Within r²SCAN, Ba3RuCu2O9 (#164) is found to have a density of states within about 0.4 eV of the Fermi level of 0.408 states/eV per atom, a spin polarisation near the Fermi level of 57.29 % and a largest spin moment on one atom of 0.912 μB.

A sheet of Ga6Se5S (Cm) (1 layer) was studied in SevenNet-l3i5+D3(BJ) (machine-learned potential), where its formation energy equals -0.53 eV per atom.

the FeCo3Pd3(010) surface (#44) (3.5 Å slab) was studied in PBEsol+DMFT, where its largest lasting moment of a d shell in the paramagnet equals 2.852 μB and its largest instantaneous moment of a d shell equals 2.977 μB.

the La3RhPt2In3(10-10) surface (#189) (6.6 Å slab) was studied in HSE06, where its density of states within about 0.2 eV of the Fermi level equals 0.507 states/eV per atom.

Within LDA, the Sr2Au2Al(100) surface (#43) (8.1 Å slab) (remark: doubtful: it includes the strain energy of another functional's geometry) is found to have a surface energy of 1.02 J/m².

CsHSe (#160) was studied in HLE17, where its hole mass (harmonic mean over directions) equals 1.343 m_e.

Y4Mg6SiGe3 (#1) was studied in r²SCAN, where its mean distance from Ge to its nearest neighbour equals 2.531 Å.

Within MGGAC, the Np2Pd2In(100) surface (#127) (7.5 Å slab) (remark: not the ground state; doubtful) is found to have a density of states within about 0.2 eV of the Fermi level of 0.693 states/eV per atom.

Within PBEsol, neutral germanium on the silicon site (next to 2 Ge and 2 Si) in SnGeSi6 (#38) (64-atom host supercell, chemical potentials taken from the elemental phases) is found to have a formation energy of -0.07 eV.

Within MACE-MPA-0 (machine-learned potential), Nb substituting for Ti in Zr3Ti2Sb3 (P63/mcm) (1 in 8) is found to have a substitution energy of 0.39 eV.

Substitutional tin on the niobium site (site 1 of 3) in Nb6CN5 (#187) (on 1 of 24 sublattice sites) was studied in PBEsol, where its substitution energy equals 5.03 eV.

TiCo5Al4 (#123) was studied in PBEsol+DMFT, where its computed band gap equals 0.00 eV.

Within MS2, bridgmanite (magnesium metasilicate) is found to have a computed widest gap near the Fermi level of 6.588 eV and a computed gap between filled and empty levels of 6.588 eV. Experimentally, MgSiO3 (enstatite, Pbca) has a band gap of 8.8 eV (300 K, normal-incidence specular reflectance).

Substitutional indium on the gallium site in BaMg2Ag2Ga2 (#166) (on 1 of 8 sublattice sites) was studied in r²SCAN, where its density of states within about 0.4 eV of the Fermi level equals 0.497 states/eV per atom.

Substitutional nickel on the tin site in 1T-stannic sulfide (on 1 of 9 sublattice sites) was studied in r²SCAN+rVV10, where its lattice constant a equals 3.622 Å, its lattice constant c equals 5.960 Å, its mean distance from the doped site to its 6 nearest neighbours equals 2.325 Å and its change in volume per atom equals -2.171 %.

Within MS0, the CaCuAl(100) surface (#139) (6.5 Å slab) (remark: doubtful) is found to have a work function of 3.27 eV.